DFT results

With optB88-vdW//rev-vdW-DF2, we obtain for CH3O/IrSi(011), Si-terminated (axes b < a < c) (lateral cell area: 1.57 nm²) (remark: not checked against measurements) an adlayer formation energy per adsorbate at 0.6 nm⁻², from CH4(g), H2O(g) and H2(g) of -0.30 eV, an adlayer formation energy per adsorbate at 2.5 nm⁻², from CH4(g), H2O(g) and H2(g) of -0.34 eV, an adlayer formation energy per adsorbate at 3.8 nm⁻², from CH4(g), H2O(g) and H2(g) of -0.35 eV and an adlayer formation energy per adsorbate at 5.1 nm⁻², from CH4(g), H2O(g) and H2(g) of -0.35 eV.